crystal & symmetry & system & method & result \\
\hline
orthorhombic Au-Ti-Cu compound Au$_{4}$TiCu & Amm2 & 1/1 SL & SevenNet-l3i5 (machine-learned potential) & elastic Debye temperature 136.9 K \\
tetragonal Mn-Al-In-Ga compound Mn$_{4}$Al$_{2}$InGa & P4/mmm & 2/2 SL & rVV10 & formation energy 0.0 eV/atom \\